Calculated properties

* amorphous SiO₂ with 4.1 OH/nm², reaction Hhfac → hfac* + H* (by O-H scission, opening one of the surface's Si-O bonds; Hhfac = hexafluoroacetylacetone (enol)), 1.45 nm² cell, gas at 10 Pa: transition-state theory on ωB97M-V//r2SCAN+rVV10 (remark: r2SCAN+rVV10 missed its lab check on sticking probabilities; one patch of a glass that a learned potential made; the product can fall back, so it assumes a further step that takes 1 s; the slab has a lower form; with estimated vibrations) log10 of the net rate per site in s⁻¹ at 150 °C, ignoring competing reactions -10.7, log10 of the net rate per site in s⁻¹ at 250 °C, ignoring competing reactions -11.8, log10 of the net rate per site in s⁻¹ at 350 °C, ignoring competing reactions -12.6, log10 of the net rate per site in s⁻¹ at 450 °C, ignoring competing reactions -13.1
* amorphous oxide with a metal composition of In:Ga:Zn = 1:1:4, O atom (neighbours Zn at 1.90 Å (which has 4 O), Zn at 2.05 Å (5 O), In at 2.11 Å (5 O); 2.38 Å from the defect) at interstitial H (charge 0; as H on metal; nearest metals Zn at 1.8 Å, Zn at 1.8 Å, Ga at 3.1 Å, In at 3.1 Å and Zn at 3.2 Å): HSE06 on r2SCAN geometries (remark: a learned potential made the glass; the structure isn't a minimum in HSE06; this form is never the stable one in HSE06) ¹⁷O isotropic hyperfine coupling constant -35.0 MHz, principal ¹⁷O hyperfine coupling constant of smallest magnitude -2.0 MHz, ¹⁷O HFC tensor principal value of intermediate magnitude -3.0 MHz, principal ¹⁷O hyperfine coupling constant of largest magnitude -100 MHz
* a 5-atom Sn cluster on graphene, lowest form found, unreacted with the surface: PBEsol (remark: the same calculation in r2SCAN+rVV10 missed its lab check) energy gain per atom on clustering of isolated adatoms (positive if clustering is favourable) 2.29 eV, dissociation energy for loss of one atom as an isolated adatom 3.02 eV, reaction energy for dissociation into adsorbed fragments of 3 and 2 atoms 4.43 eV
* alpha-alumina, vacancy–Si defect pair (v(Al)–Si(Al)), charge -1, spin 1/2, about C1 symmetry, nucleus: O with 3 Al at 1.87 to 1.99 Å, with the most spin: HSE06 ¹⁷O principal hyperfine coupling constant (smallest in magnitude) 70.7 MHz, oxygen-17 hyperfine interaction tensor eigenvalue with the middle absolute value 70.8 MHz, ¹⁷O principal hyperfine coupling constant (largest in magnitude) -302 MHz, core spin-polarisation contribution to A_iso(¹⁷O) 104 MHz
* polar orthorhombic (Pca21) HfO2 with Al on 12.5% of the cation sites, Ce on 6.25% of the cation sites and compensating vacancies on 3.12% of the O sites, stress-free, one quasi-random Hf26Al4Ce2O62 cell, single domain, axis 1 the long one and 3 along the polarization as counted from fluorite: PBEsol (remark: not checked against measurements) second-order elastic constant C44 72 GPa, second-order elastic constant C55 35 GPa, second-order elastic constant C66 83 GPa
* amorphous oxide with a metal composition of In:Ga:Zn = 1:1:2, O atom (bonded to 1 In and 2 Zn; 2.73 Å from the defect) at interstitial H (charge -1; as H on metal; nearest metals Ga at 1.6 Å, Zn at 2.1 Å, Ga at 2.6 Å, Zn at 2.7 Å and Ga at 3.1 Å): LAK on r2SCAN geometries (remark: such values missed their lab check; a learned potential made the glass; usually not the lowest form at this charge) ¹⁷O NMR quadrupolar coupling parameter C_Q 4.88 MHz
* B in place of one Ta atom 4.6 Å below the Ta(110) surface: rev-vdW-DF2 height of B relative to the top atomic plane of the clean surface -4.31 Å, off-center displacement of B 0.54 Å, minimum B–Ta interatomic distance 2.49 Å, Bader charge on B -1.07 e, largest shift in a host atom's position 0.19 Å
* wurtzite GaN with Ca on 16.7% of the cation sites and Zr on 16.7% of the cation sites, stress-free, one quasi-random Ga32Ca8Zr8N48 cell, single domain: PBEsol (remark: the same calculation in r2SCAN+rVV10 missed its lab check) piezoelectric charge constant d33 13.4 pm/V, piezoelectric charge constant d31 -5.8 pm/V, piezoelectric charge constant d15 -5.0 pm/V, film piezoelectric modulus d33,f under substrate clamping, along c 7.24 pm/V
* ordered In₀.₁₂₅Al₀.₈₇₅N (Cm, no. 8), Fe interstitial, an ordered alloy: r2SCAN (remark: a lower state may be missing) m_loc(Fe), q = 0, PAW-sphere projection 1.96 μB
* (100)-oriented Si (2×1 reconstruction, starting termination of one H per dimer atom, subsequent HCl uptake of 1.7 nm⁻²), recoil ejection of Cl from the surface, kick along the outward normal to the Cl atom, which has 1 Cl-Si bond to the surface and is outermost, 1.18 nm² cell at 0 K: r2SCAN+rVV10 on r2SCAN geometries (remark: the same calculation in r2SCAN missed its lab check on differences between elements' cohesive energies) ΔE for removal of neutral Cl to infinity (all atoms frozen) 4.21 eV
* gaseous AlMe2(nBu), name: butyldimethylaluminium: ωB97X-D3(BJ) ZPVE 5.284 eV
* monoclinic zirconia (P2₁/c, no. 14), Ga atom occupying a Zr lattice site, charge -1, atom: Zr with 7 O at 2.06 to 2.30 Å, 3.5 Å from the defect: r2SCAN ΔSCF (remark: such values missed their lab check, which had only other elements) ΔEB(Zr 3d) relative to the perfect crystal -0.36 eV, initial-state contribution to the Zr 3d core-level shift relative to the perfect crystal -0.36 eV, final-state contribution to the Zr 3d core-level shift relative to the perfect crystal 0.00 eV
* clean Cu(111), ordered monolayer of the sulfonic acid C18H38O3S (R-SO3H → RSO3* + ½ H2, R = octadecyl), 4.55 molecules per nm², 1 per cell: BEEF-vdW on rev-vdW-DF2 geometries (remark: not checked against measurements) average reaction energy per adsorbate (uncoated surface and gas as reference, negative = favourable) -1.75 eV, Φ_bare 4.98 eV
* gas-phase reaction SnH3(NEt2) → SnH2 + HNEt2: ωB97M-V//PBE0-D3(BJ) in PySCF (remark: not checked against measurements) heat of reaction at 298 K (ΔH, negative if exothermic) 58.6 kJ mol⁻¹
* Sr-site co-doped Ruddlesden-Popper Sr₃Ti₂O₇ (1 La + 1 Na per 2-formula-unit cell), lowest arrangement found, stress-free, space group P1, the ideal Ruddlesden-Popper cell's axes a ≤ b, single domain at 0 K and fixed strain: LDA (remark: the same calculation in r2SCAN+rVV10 missed its lab check; the cell is polar, so this may be a frozen ferroelectric's response) differential permittivity along a averaged over fields from −1 to +1 MV/cm 96.4, change in a-axis polarization from 0 to 1 MV/cm for the field polarity with the smaller response 8.03 μC cm⁻², a-axis stored energy density U at 1 MV/cm for the stiffer polarity 3.90 J/cm³, induced polarization along the a axis at 1 MV/cm for the softer field polarity 8.88 μC cm⁻², energy stored per unit volume at 1 MV/cm along a, in the more easily polarised sense 4.48 J/cm³
* single Mn atom on freestanding 1T-HfSe₂ monolayer with two Se vacancies at nearest sites on opposite faces, where it lands, in a periodic sheet of 46 atoms: HSE06+rVV10 on r2SCAN+rVV10 geometries energy of the highest occupied state referenced to the atom-side vacuum level -4.79 eV, LUMO energy relative to the vacuum level on the atom's side -4.53 eV
* CH₂OH* dissociation to CHOH* + H* at the (111) surface of iridium: r2SCAN+rVV10//rev-vdW-DF2 (remark: not checked against measurements) ΔE_rxn (species adsorbed separately) -0.33 eV
* Ag_In in free-standing monolayer InSe: r2SCAN+rVV10 (remark: not checked against measurements) formation energy when neutral (from fcc Ag and solid In) 2.06 eV
* the reaction CH3NHCH* → CH3NHC* + H* on Mo(110): harmonic transition-state theory on RPBE//rev-vdW-DF2 log10 of the forward rate constant in s⁻¹ at 200 °C 10.4, log10 of the forward rate constant in s⁻¹ at 300 °C 10.9, log10 of the forward rate constant in s⁻¹ at 400 °C 11.2, log₁₀(k_−1/s⁻¹), reverse step, per site with θ = 1 for each reacting adsorbate, T = 300 °C 5.2
* β-silicon nitride (P6₃/m, no. 176), C–C defect pair (C(Si)–C(Si)), charge -1, spin 1/2, about C1 symmetry, nucleus: Si with 4 N at 1.73 to 1.78 Å, 2.99 Å from the atom with the most spin: DD-PBE0 on HSE06 geometries (remark: this charge is never the stable one; the isotropic part lacks core polarization) isotropic hyperfine constant a(²⁹Si) -41.2 MHz, axial component b of the ²⁹Si hyperfine tensor (A∥ = a + 2b) -2.70 MHz
* am-InGaZnO₄, Zn atom (bonded to 5 O; 3.63 Å from the defect) at interstitial H (charge +1; as a hydroxyl; nearest metals Zn at 2.4 Å, Zn at 2.5 Å, Zn at 2.6 Å, In at 2.7 Å and Zn at 2.9 Å): r2SCAN (remark: not checked against measurements; a learned potential made the glass; includes a lasting rearrangement of the glass; without the cell's charged background, about 0.2 eV higher per unit of positive charge; with the core hole its sign may differ) Zn 1s XPS binding energy shift (initial-state approximation) referenced to the mean of all Zn sites in the defect-free film 0.09 eV, defect-induced initial-state shift in the Zn 1s binding energy of the same atom 0.03 eV
* CH₃CH₂O* dissociation to CH₃CHO* + H* at the (111) surface of rhodium: rev-vdW-DF2 (remark: not checked against measurements) ΔE_rxn (species adsorbed separately) -0.16 eV
* Ge(100)-(2×1), with one H on each dimer atom, band of the symmetric Mo-O stretch of O bonded to Mo (one mode per cell) at the reacting site after the step Ge-H* + MoO2Cl2 → Ge-MoO2Cl* + HCl, 1.3 nm² cell: r2SCAN+rVV10 (remark: the product may have lower forms) average length of the stretching bonds 1.685 Å, longitudinal Cartesian force constant between the bonded atoms 49.3 eV/Å²
* hydrogen interstitial (H_i) in a-In-Ga-Zn-O with In:Ga:Zn = 4:2:3, mean over sites: HISS (remark: a learned potential made the glass; not checked against measurements; only 10 of 24 sites gave a value; a larger cell would probably lower r2SCAN's barrier at most sites) smallest single-jump barrier for metal-bonded H to form a hydroxyl group, charge state -1 1.39 eV
* 180° domain wall on the (010) plane of Pca2_1 HfO₂, with the tetragonal pattern kept and the polar layers in register, at -3% biaxial strain across the polar axis: LDA on r2SCAN+rVV10 geometries (remark: not checked against measurements) domain wall energy 543.2 mJ/m², barrier for the whole wall to move one step, with oxygen staying in its cation tetrahedron 1.9 mJ/m²
* the transition state of the gas-phase reaction WCl5 + Si(CH3)(OSiH3)3 → W(CH3)Cl4 + SiCl(OSiH3)3, doublet path; second reactant: a molecular model of a methyl; surface modeled: a low-k organosilicate: ωB97X-D3(BJ) interatomic distance R(Si-Cl) of the incipient bond 2.55 Å, Mayer bond order of the developing silicon–chlorine bond 0.48
* electron-induced heterolytic cleavage NHCl → NCl⁺ + H⁻ in the gas phase: CCSD(T)//ωB97X-D3(BJ) (remark: not checked against measurements) thermodynamic threshold energy at 0 K 13.33 eV
* CH3N adsorbed on Mo/Si-terminated tetragonal MoSi2(110): RPBE//rev-vdW-DF2 (remark: the same calculation in rev-vdW-DF2 missed its lab check) formation energy taking CH₄(g), NH₃(g) and H₂(g) as reference states 0.69 eV
* amorphous oxide with a metal composition of In:Ga:Zn = 1:3:6, O atom (bonded to 1 Ga and 3 Zn; 3.05 Å from the defect) at an O vacancy (charge +2; the missing O was bonded to 4 Zn; nearest metals Zn at 2.2 Å, Zn at 2.3 Å, Zn at 2.5 Å, Zn at 2.6 Å and Zn at 2.7 Å): r2SCAN (remark: such values missed their lab check; a learned potential made the glass) ¹⁷O NMR quadrupolar coupling parameter C_Q 3.68 MHz, EFG asymmetry parameter η 0.35
* gaseous VMe3, name: trimethylvanadium: ωB97M-V//ωB97X-D3(BJ) vanadium 3d content of the orbital containing the added electron in the relaxed negative ion 79 %, vanadium 4s content of the orbital containing the added electron in the relaxed negative ion 16 %, rms radius of the added electron's orbital at the anion equilibrium geometry 1.4 Å
* RuCp2 adsorbed on Ru(0001) precovered with 1.9 (Cp) per nm², 1.59 nm² cell: optB88-vdW//rev-vdW-DF2 (remark: the same calculation in rev-vdW-DF2 missed its lab check on clean surfaces; it binds differently on the clean surface) change in adsorption energy relative to the clean surface (positive = weaker binding) 0.27 eV
* β-ZrF4(100), reaction Zr(CH3)2* + F* + CH4(g) → Zr(CH3)3* + HF(g) at a top Zr atom (originally bonded to 6 F), 1.54 nm² cell: rev-vdW-DF2//r2SCAN+rVV10 (remark: not checked against measurements) reaction energy for uptake of the ligand 3.04 eV